Simulation summary

We ran PBEsol on a two-dimensional structure of ordered W0.5Mo0.5S2 and found that its ionization potential is 5.70 eV. We ran PBEsol on a two-dimensional structure of InS (in-plane uniaxial ε = -1.5%, ⊥ shortest lattice translation) and found that its ionization potential is 6.39 eV. When a sheet of BiSb3Se6 (+1.5% biaxial strain in its plane) is calculated with PBEsol, the ionization potential is 5.57 eV. We ran r²SCAN on a two-dimensional structure of GeSb2Se4 (in-plane uniaxial ε = -1%, ⊥ shortest lattice translation) (remark: doubtful) and found that its ionization potential is 4.91 eV.